Formula, System, Functional, Remark, Result
a free-standing (110) film of 6 cation layers cut from tetragonal (P42/nmc) ZrO2, "indexed on a 3.6 × 3.6 × 5.2 Å cell, with 3 H2O taken up on each face per 26 Å² cell", LDA on r²SCAN+rVV10 geometries, not checked against measurements; some molecules are loosely bound and turn easily; sensitive to the arrangement of H, magnitude of the difference between its faces' vacuum levels 0.00 eV
"freestanding HfO₂ membrane with (1̄11) faces and 5 cation layers, derived from the monoclinic P21/c polymorph", with 2 H2O taken up on each face per 44 Å² cell, r²SCAN+rVV10, not checked against measurements; sensitive to the arrangement of H, "magnitude of the difference between its faces' vacuum levels 0.00 eV; change in ionisation energy from the bare film (from the bulk band edge, mean of both faces) -0.74 eV"
unsupported (001) thin film of β-phase (C2/m) Ga₂O₃ with a thickness of 6 cation layers, "indexed on a 12.2 × 3.0 × 5.8 Å cell, 2×1 cell, with 1 NH3 taken up on each face per 37 Å² cell", r²SCAN on r²SCAN+rVV10 geometries, not checked against measurements; sensitive to the arrangement of H, magnitude of the difference between its faces' vacuum levels 0.00 eV
substrate-free film of 6 cation layers cut parallel to (101̄0) from a wurtzite-type ZnO crystal (P63mc), "2×1 cell, with 1 H2O taken up on each face per 34 Å² cell", r²SCAN on r²SCAN+rVV10 geometries, not checked against measurements; sensitive to the arrangement of H, magnitude of the difference between its faces' vacuum levels 0.02 eV
isolated slab with 6 metal-atom layers built from bulk P42/nmc Hf₀.₅Zr₀.₅O₂ in the (001) orientation, "indexed on a 3.6 × 3.6 × 5.2 Å cell, Hf and Zr in alternate planes, with 1 HF taken up on each face per 26 Å² cell", r²SCAN on r²SCAN+rVV10 geometries, "not checked against measurements; the film left that phase as it relaxed, and what it became depends on the search; sensitive to the arrangement of H", magnitude of the difference between its faces' vacuum levels 0.00 eV
free-standing (01-11) film of 6 cation layers cut from hexagonal (P-3m1) La2O3, "indexed on a 3.9 × 3.9 × 6.1 Å cell, 2×1 cell, with 5 H2O taken up on each face per 55 Å² cell", PBEsol on r²SCAN+rVV10 geometries, not checked against measurements; sensitive to the arrangement of H, magnitude of the difference between its faces' vacuum levels 0.00 eV
a free-standing (10-10) film of 6 cation layers cut from wurtzite (P63mc) AlN, "2×1 cell, with 3 HF taken up on each face per 31 Å² cell", PBEsol on r²SCAN+rVV10 geometries, not checked against measurements; some molecules are loosely bound and turn easily; sensitive to the arrangement of H, magnitude of the difference between its faces' vacuum levels 0.00 eV
unsupported (100) slab of rutile TiO₂ (space group P42/mnm) containing 6 cation layers, "2×2 cell, with 1 NH3 taken up on each face per 54 Å² cell", LDA on r²SCAN+rVV10 geometries, not checked against measurements; sensitive to the arrangement of H, magnitude of the difference between its faces' vacuum levels 0.01 eV
isolated Al₂O₃(001) slab of 6 cation layers built from the θ phase (C2/m), "indexed on a 11.8 × 2.9 × 5.6 Å cell, 2×1 cell, with 3 H2O taken up on each face per 34 Å² cell", r²SCAN+rVV10, not checked against measurements; some molecules are loosely bound and turn easily; sensitive to the arrangement of H, "magnitude of the difference between its faces' vacuum levels 0.48 eV; change in ionisation energy from the bare film (from the bulk band edge, mean of both faces) -1.00 eV"